Simulation summary

crystal	space group	theory	result
tetragonal Sr3RhTi2O9	P4/mmm, tetragonal	DFT (r2SCAN)	saturation magnetisation μ_0M_s 0.072 T; spin polarization at the Fermi level -89 %
Pd8AgBi2	Immm	DFT (r2SCAN)	interband ε2 at 0.5 eV 76; interband ε2 at 0.75 eV 44; interband ε2 at 1 eV 36; interband ε2 at 1.25 eV 37; interband ε2 at 1.5 eV 33; interband ε2 at 2 eV 19